- monoclinic ZrO2, Ge(Zr), charge +1, spin 1/2, about C1 symmetry, nucleus: O with 3 Zr at 2.06 to 2.15 Å, 2.62 Å from the atom with the most spin: r2SCAN on HSE06 geometries quadrupole coupling eQVzz/h of ¹⁷O -1.00 MHz, net spin on the atom (in its Voronoi cell) 0.090 electrons
- α-quartz SiO2 (P3221), Al on Si's site next to As on Si's site, charge -1, spin 1/2, about C1 symmetry, nucleus: O with 2 Si at 1.62 Å, 4.19 Å from the atom with the most spin: r2SCAN on HSE06 geometries (remark: this charge is never the stable one) quadrupole coupling eQVzz/h of ¹⁷O -4.70 MHz, net spin on the atom (in its Voronoi cell) 0.015 electrons
- monoclinic HfO2 (No. 14), La(Hf)–Vac(O) complex, charge 0, spin 1/2, on the O site with 3 Hf at a mean 2.08 Å, about C1 symmetry, nucleus: O with 4 Hf at 2.12 to 2.29 Å, 2.12 Å from the atom with the most spin: r2SCAN on HSE06 geometries quadrupole coupling eQVzz/h of ¹⁷O -0.98 MHz, net spin on the atom (in its Voronoi cell) 0.015 electrons
- α-Al2O3 (R-3c), N on O's site next to interstitial H, charge +1, spin 1/2, about C1 symmetry, nucleus: O with 4 Al at 1.86 to 2.00 Å, 2.68 Å from the atom with the most spin: r2SCAN on HSE06 geometries quadrupole coupling eQVzz/h of ¹⁷O 1.93 MHz, net spin on the atom (in its Voronoi cell) 0.042 electrons
- B1 MgO, H(i)–H(i) complex, charge -1, spin 1/2, about D2h symmetry, nucleus: O with 6 Mg at 2.05 to 2.19 Å and 1 H at 2.21 Å, 2.21 Å from the atom with the most spin, mean of 4 alike: r2SCAN on HSE06 geometries (remark: this charge is never the stable one) quadrupole coupling eQVzz/h of ¹⁷O 0.62 MHz, net spin on the atom (in its Voronoi cell) 0.048 electrons
- InGaZnO4 (No. 10), Al(Ga)–O(i) complex, Ga and Zn ordered in rows, charge +1, spin 1/2, about Cs symmetry, nucleus: O with 1 O at 1.31 Å, 1 Al at 1.95 Å and 1 In at 2.36 Å, part of the defect and with the most spin: DD-PBE0 on HSE06 geometries (remark: the sign means little, as η is near 1) quadrupole coupling eQVzz/h of ¹⁷O -13.1 MHz
- hafnon (HfSiO4), Ge(Hf), charge -1, spin 1/2, about C2v symmetry, nucleus: O with 1 Si at 1.62 Å, 1 Ge at 2.10 Å and 1 Hf at 2.12 Å, 2.1 Å from the atom with the most spin, mean of 2 alike: r2SCAN on HSE06 geometries (remark: this charge is never the stable one) quadrupole coupling eQVzz/h of ¹⁷O 3.25 MHz, net spin on the atom (in its Voronoi cell) 0.036 electrons
- HfZrO4 (Pc), Cu on Hf's site, polar orthorhombic phase, Hf and Zr in alternate (001) planes, charge 0, spin 3/2, about C1 symmetry, nucleus: O with 1 Cu at 2.05 Å, 2 Zr at 2.13 to 2.33 Å and 1 Hf at 2.24 Å, 2.05 Å from the atom with the most spin: r2SCAN on HSE06 geometries (remark: a lower, rearranged state exists) quadrupole coupling eQVzz/h of ¹⁷O -3.16 MHz, net spin on the atom (in its Voronoi cell) 0.148 electrons
- wurtzite ZnO (P63mc), Ni on Zn's site, charge +1, spin 3/2, about C3v symmetry, nucleus: O with 4 Zn at 1.96 to 2.00 Å, 3.22 Å from the atom with the most spin: r2SCAN on HSE06 geometries quadrupole coupling eQVzz/h of ¹⁷O 0.23 MHz, net spin on the atom (in its Voronoi cell) -0.002 electrons